## Se1 Te3 W1 Zr1 in P3m1
rVV10 results
near-Fermi-level density of states (DOS, window half-width ≈ 0.2 eV): 0.325 states/eV per atom
G_VRH: 17.49 GPa
E_VRH: 45.31 GPa
C11: 93.90 GPa
C12: 36.23 GPa
C13: 14.48 GPa

## YTaN2 in P63/mmc
r2SCAN+SOC results
near-Fermi-level density of states (DOS, window half-width ≈ 0.2 eV): 0.023 states/eV per atom